First-principles data

When the (10-10) surface of Sc3RhAl3Sn2 in P-62m (12.0 Å film) is calculated with r²SCAN, the electronic DOS in a window of about ±0.2 eV centered on the Fermi energy is 0.449 states/eV per atom.
We ran SevenNet-0 (machine-learned potential) on MnV2Co6Ge3 in Immm and found that its atomic volume is 12.0 Å³ per atom.
We ran r²SCAN on BaSe3 in Cmcm and found that its formation enthalpy is -1.18 eV/atom.
When Co substituting for Ru in CaRu2Ga3 in Cmcm (1 in 8) is calculated with HSE, the substitution energy is 0.98 eV.
When La6In2Al in P-62m is calculated with HSE12s, the electronic DOS in a window of about ±0.2 eV centered on the Fermi energy is 1.097 states/eV per atom.
We ran r2SCAN+D4 on rhombohedral Cd4 Hg1 Te6 Zn1 in R3 and found that its calculated largest spacing between adjacent energy levels near the Fermi level is 0.920 eV and its calculated HOMO-LUMO gap is 0.920 eV.
When orthorhombic strontium zirconate in Pnma is calculated with MS0, the effective mass of electrons is 0.69 m0.
When a slab model of the (010) surface of Co2 Ge3 (thickness t ≈ 10 Å) is calculated with GGA-PBEsol, the electronic DOS in a window of about ±0.2 eV centered on the Fermi energy is 0.450 states/eV per atom.
We ran HSE on Bi at the Sb position (site 1 of 2) in tetragonal Ni4 Sb4 Ti1 Zr2 in I$\bar{4}$2m (1 out of 12) (remark: doubtful: it includes the strain energy of another functional's geometry) and found that its substitution energy is 0.78 eV.
We ran HSE on the (101) tetragonal Br2 Cl4 Rb2 V1 surface in I4/mmm (thickness t = 11.5 Å) and found that its calculated band gap E$_{g}$ is 2.07 eV.
We ran WC on a neutral native Pb interstitial in orthorhombic Ba3 O9 Pb1 Ti2 in Amm2 (30-atom supercell) (remark: doubtful) and found that its net spin magnetic moment per cell is 0.491 Bohr magnetons and its maximum local spin moment is 0.253 Bohr magnetons.
When monoclinic Mg2 Mn1 S6 Sc2 in C2/m is calculated with GGA-PBEsol (remark: doubtful: the gap is so narrow that the bands may be inverted), the m$_{h}$* (harmonic average over directions) is 1.375 m0.
When I at the Cl position (next to 1 Mn) in tetragonal rubidium tetrachloromanganate(II) in I4/mmm (1 out of 16) is calculated with r2SCAN+rVV10, the calculated largest spacing between adjacent energy levels near the Fermi level is 3.538 eV and the calculated HOMO-LUMO gap is 3.538 eV.
When Ca2Ni2Ga3 in C2/m is calculated with SG4, the electronic DOS in a window of about ±0.2 eV centered on the Fermi energy is 0.423 states/eV per atom.
When Sb at the Mo position (site 1 of 2) in monoclinic Mo2 Se8 Ta1 W1 in Cm (1 out of 4) is calculated with TM (remark: doubtful: it includes the strain energy of another functional's geometry), the substitution energy is 4.22 eV.
When orthorhombic Al3 Co2 Ni2 Pt1 in Cmmm is calculated with r²SCAN, the electronic DOS in a window of about ±0.4 eV centered on the Fermi energy is 0.782 states/eV per atom.
We ran DFT-LDA on the (010) surface of GaAlS3 in Pnma (3.6 Å film) and found that its VBM depth below vacuum is 6.49 eV.
When the (110) tetragonal Rh5 Sc1 Ti4 surface in P4/mmm (thickness t = 8.4 Å) is calculated with r²SCAN, the electronic DOS in a window of about ±0.2 eV centered on the Fermi energy is 0.655 states/eV per atom.
When the (110) surface of CaPd2Sb in Pnma (7.8 Å film) is calculated with HSE, the calculated band gap E$_{g}$ is 0.00 eV.
We ran r²SCAN on Mn at the Co position in orthorhombic Co2 La5 Sn1 in Fmmm (1 out of 8) (remark: doubtful) and found that its electronic DOS in a window of about ±0.4 eV centered on the Fermi energy is 0.862 states/eV per atom, its near-E$_{F}$ spin polarization is -0.35 %, its net spin magnetic moment per cell is 3.22 Bohr magnetons and its maximum local spin moment is 3.199 Bohr magnetons.
When triclinic Cl10 Li2 Pb1 Sn3 in P1 is calculated with MACE-MPA-0 (machine-learned potential), the compression modulus is 9 GPa.
We ran GGA-PBEsol on orthorhombic Bi4 In8 S1 Se3 in C222 and found that its electronic DOS in a window of about ±0.4 eV centered on the Fermi energy is 0.326 states/eV per atom and its highest Gamma-point phonon wavenumber of the calculated cell is 169.1 cm^-1.
When the (010) surface of Hf2N in Pnnm (10.9 Å film) is calculated with GGA-PBEsol, the electronic DOS in a window of about ±0.2 eV centered on the Fermi energy is 0.756 states/eV per atom.
When monoclinic Br1 Cl2 Cs4 H1 in P2/m is calculated with HSE, the calculated largest spacing between adjacent energy levels near the Fermi level is 4.227 eV and the calculated HOMO-LUMO gap is 4.227 eV.
When Zr at the Cd position in Sr2PbO4-type cadmium stannate (1 out of 8) is calculated with HSE (remark: doubtful: it includes the strain energy of another functional's geometry), the substitution energy is -3.59 eV.
We ran r²SCAN on the (100) surface of Lu2Cu2In in P4/mbm (10.9 Å film) and found that its surface energy σ is 1.50 J m⁻².
We ran r2SCAN+SOC on the (001) tetragonal Cu4 P2 Y1 surface in P4$_{2}$/mnm (thickness t = 5.6 Å) and found that its E$_{vac}$ − E$_{F}$ is 4.16 eV.
We ran HSE12+SOC on the (010) monoclinic Br2 Cl1 In1 Sr1 surface in P2$_{1}$/m (thickness t = 9.4 Å) and found that its calculated band gap E$_{g}$ is 4.48 eV.
We ran AM05 on the (001) triclinic Cu2 La1 Ni1 surface in P$\bar{1}$ (thickness t = 12.0 Å) and found that its electronic DOS in a window of about ±0.2 eV centered on the Fermi energy is 0.634 states/eV per atom.
We ran WC on Sb substituting for Zn (site 5 of 5) in Mg3Zn5S5Te3 in P3m1 (1 in 15) and found that its net spin magnetic moment per cell is 0.960 Bohr magnetons and its maximum local spin moment is 0.473 Bohr magnetons.
We ran BEEF-vdW on a neutral P vacancy (site 1 of 3) in Al7P3As4 in R3m (56-atom cell, from the pure elements) (remark: doubtful: it includes the strain energy of another functional's geometry) and found that its formation energy is 3.95 eV.
When the (11$\bar{2}$0) hexagonal B4 Cr1 Ta1 surface in P6/mmm (thickness t = 7.6 Å) is calculated with HSE, the calculated band gap E$_{g}$ is 0.00 eV.